DFT results

wurtzite GaN in #186, iridium replacing gallium (Ir(Ga)), charge +1, spin 1/2, about Cs symmetry, nucleus: Ga with 4 N at 1.93 to 1.94 Å, 3.26 Å from the atom with the most spin, mean of 2 alike by hybrid DFT (HSE06) (remark: the isotropic part lacks core polarization) → gallium-69 hyperfine parameter along the principal axis of weakest coupling 16.5 MHz, intermediate-magnitude principal value of the ⁶⁹Ga hyperfine tensor 19.1 MHz, ⁶⁹Ga principal hyperfine coupling constant (largest in magnitude) 28.8 MHz